Computed values

crystal & system & functional & remark & result \\
\hline
gaseous AlH2(PH3) & name: dihydrido(phosphine)aluminium & binary-encounter-Bethe (BEB) theory on Hartree-Fock orbitals with an ωB97M-V threshold & not checked against measurements & total electron-impact ionization cross section at 50 eV 9.51 Å²; total electron-impact ionization cross section at 70 eV 9.27 Å²; total electron-impact ionization cross section at 100 eV 8.40 Å²; total electron-impact ionization cross section at 200 eV 6.03 Å²; total electron-impact ionization cross section at 500 eV 3.28 Å²; total electron-impact ionization cross section at 1000 eV 1.93 Å² \\
AlMe2Cl adsorbed on TiN(111), with a full layer of O in the places of the next N & molecular adsorption, coverage 1.08 nm⁻² & r2SCAN+rVV10 & not checked against measurements; partly dissociated, with a bond stretched by over 18%; an idealized termination; a bond of the surface opens & adsorption energy (against half a free [AlMe2Cl]2 molecule) -0.83 eV \\